Simulation summary

Within DFT (PBEsol), Cs2TlMnCl6 (Fm-3m) is found to have a volume of 29.4 Å³/atom.

Within DFT (r2SCAN), triclinic La4LuSc3O12 (P-1, No. 2) (shear strain of +1.5% between the [010] and [100] directions) is found to have a mean distance to the nearest neighbour of 2.166 Å, a shortest distance from Sc to its first shell of neighbours of 2.082 Å and a longest distance from Sc to its first shell of neighbours of 2.154 Å.

orthorhombic GaAl2Bi3 (Imm2, No. 44) was studied in SevenNet-l3i5+D3(BJ) (machine-learned potential), where its shear modulus (Hill average) equals 9.20 GPa, its Young's modulus (Hill average) equals 25.66 GPa, its Poisson's ratio (Hill average) equals 0.395, its longitudinal speed of sound in a polycrystal equals 2.877 km/s, its transverse speed of sound in a polycrystal equals 1.198 km/s and its elastic Debye temperature equals 126.5 K.

orthorhombic K3VO3F2 (Fmm2, No. 42) was studied in PBE+U, where its formation energy equals -2.63 eV/atom.